First-principles data

| compound | space group | system | functional | remark | result | experiment |
|---|---|---|---|---|---|---|
| monoclinic zirconium trisulphide (ZrS3) | P21/m | -2% uniaxial strain parallel to [100] | r2SCAN+D3(BJ) | - | V/N 20.5 Å³ per atom | - |
| monoclinic Co3NCl2I | Pm | - | PBEsol+SOC | - | magnetic moment per atom 0.54 Bohr magnetons per atom | - |
| hexagonal KCaYF6 | P-6 | - | HSE06 | - | lowest zone-center optical phonon frequency (negative if imaginary) 58.46 1/cm | - |
| orthorhombic Cu3TaSe2Te2 | Cmm2 | - | evGW0@r2SCAN | - | calculated band gap 2.08 eV | - |
| orthorhombic ZrW2MoSi8 | Pmmm | - | HSE06 | - | ΔE_f -0.39 eV per atom | - |
| B2PAs | P-4m2 | at 12 GPa | PET-MAD-S 1.6 (machine-learned potential) | - | V/N 11.8 Å³ per atom | - |
| orthorhombic CrRh | Pmma | pressure: 2 GPa | r2SCAN | - | V/N 12.5 Å³ per atom | - |
| white P | P-1 | at 1.5 GPa | HSE06+D3(BJ) | - | calculated band gap 2.69 eV | P (fibrous red phosphorus, P-1) at ambient pressure: band gap = 1.9 eV |
| monoclinic Cu2NiSiO4 | P2/m | - | PBE0 | - | V/N 10.1 Å³ per atom | - |
| tetragonal aluminum orthoniobate (AlNbO4) | I-4m2 | +2% biaxial strain parallel to (001) | M08-HX | - | calculated lowest direct bandgap 6.488 eV | - |
| Ga2AlB2Sb5 | Cm | - | MACE-MPA-0 (machine-learned potential) | - | lowest zone-center optical phonon frequency (negative if imaginary) 40.42 1/cm | - |
| rhombohedral Na2CaGeCl6 | R3 | -1.5% biaxial strain parallel to (0001) | PET-OMAD-S (machine-learned potential) | - | V/N 25.1 Å³ per atom | - |
| monoclinic Ti4RuPtSi4 | C2/m | - | PET-MAD-S 1.6 (machine-learned potential) | - | shear sound speed (polycrystalline) 3.537 km/s; Debye characteristic temperature from elastic data 478.1 K | - |
| NbRh3 | Pm-3m | -3% biaxial strain in the (110) plane | HSE12 | - | calculated band gap 0.00 eV | - |
| cubic Zn6SnO8 | Fm-3m | - | SevenNet-l3i5 (machine-learned potential) | - | polycrystalline P-wave velocity 5.681 km/s; shear sound speed (polycrystalline) 2.783 km/s; Debye characteristic temperature from elastic data 416.1 K | - |
| hexagonal Co6SiGe2 | P-62m | - | MACE-MPA-0 (machine-learned potential) | - | V/N 11.3 Å³ per atom | - |
| orthorhombic Nb3Fe3Ni3InGa2 | Imm2 | - | MS-B86bl | - | magnetic moment per atom 0.50 Bohr magnetons per atom | - |
| orthorhombic Ag5Si | Amm2 | - | HSE06 | - | DOS within ~0.4 eV of E_F 0.287 states/eV per atom | - |
| orthorhombic Sr2AgMg | Amm2 | - | PBEsol | - | ΔE_f -0.14 eV per atom | - |
| tetragonal Fe3CoMn2 | P4/mmm | - | PBEsol | doubtful: the average over energy may be far from the value at the Fermi level itself, and can even change the other way | DOS within ~0.2 eV of E_F 1.207 states/eV per atom | - |
| tetragonal WGeSi | I4mm | - | PET-OMAD-S (machine-learned potential) | - | V/N 14.1 Å³ per atom | - |
| CaZnSSe | Pmm2 | - | PBEsol | - | lowest zone-center optical phonon frequency (negative if imaginary) 57.57 1/cm; average ε_∞ 5.321; mean long-wavelength refractive index 2.307 | - |
| monoclinic nickel trialuminide (NiAl3) | C2/m | +2% uniaxial strain parallel to [100] | r2SCAN+rVV10 | - | DOS within ~0.2 eV of E_F 0.449 states/eV per atom; mean Fermi speed 6.927 10⁵ m/s | - |
| Ag2ZnGeSeS3 | Cm | - | r2SCAN | - | mean separation ⟨d⟩ between sulfur and its 4 closest neighbors 2.417 Å; mean separation ⟨d⟩ between selenium and its 4 closest neighbors 2.554 Å | - |
| hexagonal SrPdSb | P-6m2 | +1% uniaxial strain parallel to [1-100] | r2SCAN | - | average lateral strain -0.361 % | - |
| CuHg2As2O8 | P-1 | - | B3LYP | - | magnetic moment per atom 0.08 Bohr magnetons per atom | - |
| cubic Be2Au | Fd-3m | at the lattice parameters of Be2Cu | N12 | - | calculated band gap 0.00 eV | - |
| Ni3AuSn2 | P-3m1 | - | HSE06 | without LO-TO splitting | highest-frequency Γ mode without LO–TO splitting 214 1/cm | - |
| hexagonal Na3Ca3AsSb2 | P-62m | - | rVV10 | - | conduction-band effective mass 0.14 m_0 | - |
| hexagonal ditungsten nitride (W2N) | P63/mmc | +1.6% biaxial strain parallel to (0001) | OFR2 | - | DOS within ~0.2 eV of E_F 0.687 states/eV per atom; energy relative to the unstrained structure 13.42 meV per atom; average in-plane stress (tensile positive) 11.03 GPa | - |
| VS2 | R-3m | +1.6% biaxial strain in the (0001) plane | HSE06+D3(BJ) | - | DOS within ~0.2 eV of E_F 0.044 states/eV per atom; spin polarization ratio near the Fermi energy -99.93 %; maximum atom-resolved spin moment 1.096 Bohr magnetons; energy relative to the unstrained structure 11.24 meV per atom; average in-plane stress (tensile positive) -4.295 GPa | - |
| tetragonal Na2HgO2 | I4/mmm | -1.5% uniaxial strain parallel to [100] | PBEsol | - | lowest zone-center optical phonon frequency (negative if imaginary) 101.0 1/cm; average lattice thermal conductivity at 300 K 5.506 W/m·K; lattice thermal conductivity perpendicular to the c axis at 300 K 4.818 W/m·K; lattice thermal conductivity in the c direction at 300 K 6.883 W/m·K; average lattice thermal conductivity of the isotopically pure crystal at 300 K 5.539 W/m·K | - |